HSE06 hybrid DFT predicts that HgGa2SeTe3 (space group P1) has a calculated direct band gap of 1.499 eV.
B1WC gives InAuI2 (space group C2/m) (-1% uniaxial strain along [100]) a calculated direct band gap of 1.854 eV.
HSE06+D3 predicts that AgAuN$_{4}$Te$_{2}$ (space group P$\bar{1}$) (+1.5% strain along [010], no Poisson relaxation) (remark: doubtful: a control may not isolate what it is meant to, or may not be quite as described) has a calculated direct band gap of 1.146 eV.
HSE06 hybrid DFT gives magnesium ditelluride (space group Pnnm) a calculated direct band gap of 1.473 eV.